Calculated properties

formula	case	functional	remark	result
clean TiN(100) surface	reaction [C4H9S]* + Y(MeCp)3 → MeCp* + [C4H9S]Y(MeCp)2 (Y(MeCp)3 = tris(methylcyclopentadienyl)yttrium) at a full inhibitor layer of butanethiol (bound by BuSH → C4H9S* + ½ H2; 5.6 per nm²), less one molecule per cell,, 1.78 nm² cell	optB88-vdW//r2SCAN+rVV10	not checked against measurements; from a constrained structure, not a true saddle; its electronic state is in doubt; the reference layer relaxed to a lower form	activation barrier relative to the adsorbed state 4.49 eV
amorphous HfO₂ with 6.7 OH/nm², functionalized by O-H* + MoOF₄ → O-MoOF₃* + HF	reaction MoOF3* + H2 → MoHF3(OH)*, 1.19 nm² cell	ωB97M-V//r2SCAN+rVV10	not checked against measurements; one patch of a glass that a learned potential made; the precursor's own reaction is doubtful	activation barrier relative to the adsorbed state 2.17 eV; TS energy relative to separated reactants 2.08 eV; energy of the adsorbed products relative to the separated reactants 0.54 eV